Calculations on AlGa4InP6 [P3m1] with HISS yield a calculated band gap of 2.27 eV.